crystal & space group & theory & result \\
\hline
AlLiPtSn & F$\bar{4}$3m & PBEsol & theoretical density 9.010 g/cm³; mean nearest-neighbour distance 2.751 Å; cell parameter a 6.352 Å; mean Al-site bond distance (CN = 8) 2.751 Å \\
ordered WSe$_{0.5}$Te$_{1.5}$ & P3m1 & HSE06 & computed VBM–CBM gap 1.04 eV \\